Calculated properties

Crystal  Case  Method  Smallest V–F Wiberg bond index (WBI)  Greatest Wiberg index W(V–F)  Wiberg bond order from V to HF  WBI for the terminal V–oxo bond  Wiberg bond index between vanadium and the aqua ligand
[VOF₃(HF)(H₂O)](aq)  distorted octahedral coordination, spin singlet  ωB97M-V/SMD//B3LYP-D4 with no outer waters  0.71  0.76  0.05  2.14  0.31